DFT results

B3LYP-D4/C-PCM with 12 explicit outer waters gives the [Ce(C6H15NO3)(H2O)5]³⁺ complex in water (capped square antiprismatic, doublet, ligand bound by 3 alcohol OH and 1 amine N, protonated at coordinated alcohol O ×3; ligand, in any protonation state: triethanolamine) a mean bond length from Ce to the ligand's alcohol OH of 2.573 Å, a mean bond length from Ce to the ligand's amine N of 2.874 Å, a mean bond length from Ce to water of 2.604 Å, a number of hydrogen bonds donated to the outer waters of 13 and a number of hydrogen bonds accepted from the outer waters of 4.